| formula | space group | system | functional | remark | result |
|---|---|---|---|---|---|
| gallium mononitride | - | H-Li pair (Hᵢ–Li_Ga), in its lowest form at each charge | HSEsol | not checked against measurements | relaxation volume in charge state 0 4.5 Å^3; rate of change of formation energy with (001) in-plane biaxial tensile strain at charge 0 -80 meV/%; minimum ∂E_form/∂ε over orientations, uniaxial tension along [100] with lateral relaxation, charge state 0 -51 meV/%; strain derivative of the defect formation energy for uniaxial stress along [100] (tensile strain positive), charge state 0, maximum over defect orientations -14 meV/% |
| HfZrO4 | Pc | N on O's site next to Y on Zr's site, an ordered alloy, in its lowest form at each charge | DD-r2SCAN | not checked against measurements | ΔV_rel (q = +1, EF = EV) 11.2 Å^3; relaxation volume of the defect with charge +1, electron chemical potential at the CBM 13.3 Å^3 |
| wurtzite BeO | P63mc | Li on Be's site next to a vacancy of O, in its lowest form at each charge | DD-r2SCAN | not checked against measurements | relaxation volume in charge state 0 4.1 Å^3; rate of change of formation energy with (001) in-plane biaxial tensile strain at charge 0 -107 meV/%; minimum ∂E_form/∂ε over orientations, uniaxial tension along [100] with lateral relaxation, charge state 0 -49 meV/%; strain derivative of the defect formation energy for uniaxial stress along [100] (tensile strain positive), charge state 0, maximum over defect orientations -36 meV/% |
| aluminium nitride | - | vacancy-Be pair (V_N–Be_Al), in its lowest form at each charge | DD-r2SCAN | not checked against measurements | relaxation volume in charge state 0 -4.7 Å^3; rate of change of formation energy with (001) in-plane biaxial tensile strain at charge 0 65 meV/%; minimum ∂E_form/∂ε over orientations, uniaxial tension along [100] with lateral relaxation, charge state 0 -1 meV/%; strain derivative of the defect formation energy for uniaxial stress along [100] (tensile strain positive), charge state 0, maximum over defect orientations 71 meV/% |
| α-Al2O3 | R-3c | C on O's site next to Zn on Al's site, in its lowest form at each charge | DD-r2SCAN | not checked against measurements | ΔV_rel (q = +1, EF = EV) 8.6 Å^3; relaxation volume of the defect with charge +1, electron chemical potential at the CBM 16.7 Å^3; strain derivative of the defect formation energy, dE_f/dε, for biaxial tension in the (001) plane, q = +1, EF at the VBM -242 meV/%; strain derivative of the defect formation energy for uniaxial stress along [100] (tensile strain positive), charge state +1, EF at the VBM, minimum over defect orientations -206 meV/%; max. dE_f/dε over orientations (uniaxial stress ∥ [100], tensile ε > 0, q = +1, EF = E_VBM) -5 meV/% |
| cubic diamond (carbon) | - | Si-Al pair (Si_C–Al_C), in its lowest form at each charge | DFT-HSE06 | - | ΔV_rel (q = +1, EF = EV) 15.1 Å^3; relaxation volume of the defect with charge +1, electron chemical potential at the CBM 15.9 Å^3; strain derivative of the defect formation energy, dE_f/dε, for biaxial tension in the (001) plane, q = +1, EF at the VBM -779 meV/%; strain derivative of the defect formation energy for uniaxial stress along [110] (tensile strain positive), charge state +1, EF at the VBM, minimum over defect orientations -537 meV/%; max. dE_f/dε over orientations (uniaxial stress ∥ [110], tensile ε > 0, q = +1, EF = E_VBM) -234 meV/% |
| alpha-quartz silicon(IV) oxide | - | Sn-C pair (Sn_Si–C_O), in its lowest form at each charge | DFT-HSE06 | not checked against measurements | ΔV_rel (q = -1, EF = EV) 24.9 Å^3; relaxation volume of the defect with charge -1, electron chemical potential at the CBM 8.1 Å^3 |
| m-hafnium(IV) oxide | - | Ti-In pair (Ti_Hf–In_Hf), in its lowest form at each charge | DD-r2SCAN | the pair may not be bound; not checked against measurements | ΔV_rel (q = -2, EF = EV) 4.3 Å^3; relaxation volume of the defect with charge -2, electron chemical potential at the CBM 1.8 Å^3 |
| cubic boron monoarsenide | F-43m, No. 216 | substitutional Be on the B site, in its lowest form at each charge | DFT-HSE06 | not checked against measurements | ΔV_rel (q = -1, EF = EV) 5.4 Å^3; relaxation volume of the defect with charge -1, electron chemical potential at the CBM 6.4 Å^3; strain derivative of the defect formation energy, dE_f/dε, for biaxial tension in the (001) plane, q = -1, EF at the VBM -74 meV/%; ∂E_form/∂ε for [110] uniaxial loading with free lateral relaxation, tensile strain positive, charge -1, Fermi energy at the VBM -37 meV/% |
| β-gallium sesquioxide | C2/m, No. 12 | Cl-Ca pair (Cl_O–Ca_Ga), in its lowest form at each charge | HSEsol | not checked against measurements | relaxation volume in charge state 0 20.9 Å^3; rate of change of formation energy with (001) in-plane biaxial tensile strain at charge 0 -304 meV/%; ∂E_form/∂ε for [100] uniaxial loading with free lateral relaxation, tensile strain positive, charge 0 -66 meV/% |
| zinc-blende GaP | F-43m | Cd on Ga's site next to Si on Ga's site, in its lowest form at each charge | DFT-HSE06 | not checked against measurements | relaxation volume in charge state 0 4.5 Å^3; lower bound over defect orientations of the formation energy change per unit tensile biaxial strain in the (001) plane, defect charge 0 -36 meV/%; largest (most positive or least negative) strain derivative of the formation energy among defect orientations, (001) biaxial tension, q = 0 -24 meV/%; minimum ∂E_form/∂ε over orientations, uniaxial tension along [110] with lateral relaxation, charge state 0 -19 meV/%; strain derivative of the defect formation energy for uniaxial stress along [110] (tensile strain positive), charge state 0, maximum over defect orientations -11 meV/% |
| elemental silicon | - | H-Pt pair (Hᵢ–Pt_Si), in its lowest form at each charge | DFT-r2SCAN | the spin is unsure | ΔV_rel (q = -1, EF = EV) 0.9 Å^3; relaxation volume of the defect with charge -1, electron chemical potential at the CBM 3.7 Å^3; lowest (most negative or least positive) strain derivative of the formation energy among defect orientations, (001) biaxial tension, charge state -1, Fermi level at the valence band maximum -49 meV/%; maximum dE_f/dε over defect orientations for biaxial tensile strain in the (001) plane, q = -1, EF at the VBM 71 meV/%; strain derivative of the defect formation energy for uniaxial stress along [110] (tensile strain positive), charge state -1, EF at the VBM, minimum over defect orientations -57 meV/%; max. dE_f/dε over orientations (uniaxial stress ∥ [110], tensile ε > 0, q = -1, EF = E_VBM) 94 meV/% |
| titanium aluminum nitride TiAlN₂ | I4₁/amd, No. 141 | bromine trapped by the titanium vacancy, Br next to 6 N and 3 Ti and 1 Al, one Al atom moved from its own site to a site of Ti | DFT-r2SCAN | rough, from a coarse k-mesh | trace of the relaxation volume tensor 12.6 Å^3 |
| rutile germanium(IV) oxide | P4₂/mnm, No. 136 | substitutional Cd on the Ge site, in its lowest form at each charge | DFT-HSE06 | not checked against measurements | relaxation volume in charge state 0 10.0 Å^3 |
| 4H-carborundum | P6₃mc, No. 186 | substitutional Re on the Si site, in its lowest form at each charge | DFT-HSE06 | not checked against measurements | ΔV_rel (q = +1, EF = EV) 6.0 Å^3; relaxation volume of the defect with charge +1, electron chemical potential at the CBM 6.3 Å^3; strain derivative of the defect formation energy, dE_f/dε, for biaxial tension in the (001) plane, q = +1, EF at the VBM -214 meV/%; ∂E_form/∂ε for [100] uniaxial loading with free lateral relaxation, tensile strain positive, charge +1, Fermi energy at the VBM -85 meV/% |
| gallium monoarsenide | - | Ta interstitial, in its lowest form at each charge | DFT-r2SCAN | - | ΔV_rel (q = +1, EF = EV) 14.9 Å^3; relaxation volume of the defect with charge +1, electron chemical potential at the CBM 32.7 Å^3; strain derivative of the defect formation energy, dE_f/dε, for biaxial tension in the (001) plane, q = +1, EF at the VBM -77 meV/%; strain derivative of the defect formation energy for uniaxial stress along [110] (tensile strain positive), charge state +1, EF at the VBM, minimum over defect orientations -47 meV/%; max. dE_f/dε over orientations (uniaxial stress ∥ [110], tensile ε > 0, q = +1, EF = E_VBM) -29 meV/% |
| baddeleyite (zirconium(IV) oxide) | - | Mg-C pair (Mg_Zr–C_O), in its lowest form at each charge | DFT-r2SCAN | not checked against measurements | relaxation volume in charge state 0 2.8 Å^3 |
| rutile tin(IV) oxide | - | vacancy-Sb pair (V_Sn–Sb_Sn), in its lowest form at each charge | DFT-HSE06 | not checked against measurements | ΔV_rel (q = -3, EF = EV) 6.4 Å^3; relaxation volume of the defect with charge -3, electron chemical potential at the CBM -20.1 Å^3; strain derivative of the defect formation energy, dE_f/dε, for biaxial tension in the (001) plane, q = -3, EF at the VBM -135 meV/%; ∂E_form/∂ε for [100] uniaxial loading with free lateral relaxation, tensile strain positive, charge -3, Fermi energy at the VBM -28 meV/% |
| titanium monosilicide | Pnma, No. 62 | I interstitial, most stable site, I takes a site of Si and pushes that atom out, I next to 7 Ti and 4 Si, host Si displaced off the lattice sites | DFT-r2SCAN | rough, from a coarse k-mesh | trace of the relaxation volume tensor 30.8 Å^3 |
| titanium(III) nitride | Fm-3m, No. 225 | C interstitial, most stable site, C takes a site of N and pushes that atom out, C next to 1 N, host N displaced off the lattice sites | DFT-r2SCAN | rough, from a coarse k-mesh | trace of the relaxation volume tensor 12.0 Å^3 |
| columbium carbide | Fm-3m, No. 225 | diffusion of interstitial O, at rest O takes a site of C and pushes that atom out, at the highest saddle for diffusion in three dimensions, O next to 4 C and 3 Nb | DFT-r2SCAN | rough, from a coarse k-mesh | trace of the relaxation volume tensor 10.1 Å^3 |
| pentatitanium trisilicide | P6₃/mcm, No. 193 | helium trapped by the titanium vacancy, the lowest of the inequivalent Ti sites, He next to 8 Ti and 6 Si | DFT-r2SCAN | rough, from a coarse k-mesh | trace of the relaxation volume tensor -2.1 Å^3 |
| magnesium monoxide | - | Ti-N pair (Ti_Mg–N_O), in its lowest form at each charge | DFT-r2SCAN | not checked against measurements | ΔV_rel (q = +1, EF = EV) 2.9 Å^3; relaxation volume of the defect with charge +1, electron chemical potential at the CBM 12.7 Å^3; strain derivative of the defect formation energy, dE_f/dε, for biaxial tension in the (001) plane, q = +1, EF at the VBM -42 meV/%; ∂E_form/∂ε for [110] uniaxial loading with free lateral relaxation, tensile strain positive, charge +1, Fermi energy at the VBM -20 meV/% |
| HfSiO4 | I41/amd | F on O's site next to N on O's site, in its lowest form at each charge | DD-r2SCAN | not checked against measurements | relaxation volume in charge state 0 2.9 Å^3; rate of change of formation energy with (001) in-plane biaxial tensile strain at charge 0 -49 meV/%; minimum ∂E_form/∂ε over orientations, uniaxial tension along [100] with lateral relaxation, charge state 0 -51 meV/%; strain derivative of the defect formation energy for uniaxial stress along [100] (tensile strain positive), charge state 0, maximum over defect orientations 4 meV/% |
| cubic Y2O3 | Ia-3 | Al on Y's site next to N on O's site, in its lowest form at each charge | DFT-r2SCAN | not checked against measurements | ΔV_rel (q = +2, EF = EV) -4.0 Å^3; relaxation volume of the defect with charge +2, electron chemical potential at the CBM 4.7 Å^3 |
| hexagonal lanthanum sesquioxide | - | Pt interstitial, in the lowest form on its migration path | DFT-r2SCAN | a rival form or path lies close; not checked against measurements | relaxation volume in charge state 0 27.7 Å^3 |
| RuTi | Pm-3m | O trapped at a vacancy of Ti, O next to 1 Ru and 4 Ti, one Ru atom moved from its own site to a site of Ti | DFT-r2SCAN | rough, from a coarse k-mesh | trace of the relaxation volume tensor -2.8 Å^3 |
| trinickel silicide | Pm-3m, No. 221 | I interstitial, most stable site, I takes a site of Si and pushes that atom out, I next to 12 Ni, host Ni/Si displaced off the lattice sites | DFT-r2SCAN | rough, from a coarse k-mesh | trace of the relaxation volume tensor 32.1 Å^3 |
| rhombohedral lanthanum aluminium oxide | R-3c, No. 167 | Ge interstitial, in the lowest form on its migration path | DFT-r2SCAN | rough, as the host's stress is far from linear; depends on the cell's size; a rival form or path lies close; not checked against measurements | relaxation volume in charge state 0 26.7 Å^3 |
| intermetallic Ni₅Al₃ | Cmmm, No. 65 | rearranged defect originating from N_Al, begun on the 4j Al site, with the a axis shorter than b | DFT-r2SCAN | a host atom left its site as it relaxed | point-defect relaxation volume from a 192-site supercell calculation 1.3 Å^3; d_min(defect–Ni) 1.79 Å; displacement of the N defect atom from its original site 1.53 Å |
| beta-trisilicon tetranitride | - | Mg-Hf pair (Mg_Si–Hf_Si), in its lowest form at each charge | DFT-r2SCAN | not checked against measurements | ΔV_rel (q = -2, EF = EV) 21.1 Å^3; relaxation volume of the defect with charge -2, electron chemical potential at the CBM 16.4 Å^3; strain derivative of the defect formation energy, dE_f/dε, for biaxial tension in the (001) plane, q = -2, EF at the VBM -383 meV/%; strain derivative of the defect formation energy for uniaxial stress along [100] (tensile strain positive), charge state -2, EF at the VBM, minimum over defect orientations -212 meV/%; max. dE_f/dε over orientations (uniaxial stress ∥ [100], tensile ε > 0, q = -2, EF = E_VBM) -33 meV/% |
| wurtzite ZnO | P63mc | Ga on Zn's site next to N on O's site, in its lowest form at each charge | DD-r2SCAN | not checked against measurements | ΔV_rel (q = +1, EF = EV) 2.4 Å^3; relaxation volume of the defect with charge +1, electron chemical potential at the CBM 4.9 Å^3; strain derivative of the defect formation energy, dE_f/dε, for biaxial tension in the (001) plane, q = +1, EF at the VBM -79 meV/%; strain derivative of the defect formation energy for uniaxial stress along [100] (tensile strain positive), charge state +1, EF at the VBM, minimum over defect orientations -23 meV/%; max. dE_f/dε over orientations (uniaxial stress ∥ [100], tensile ε > 0, q = +1, EF = E_VBM) -21 meV/% |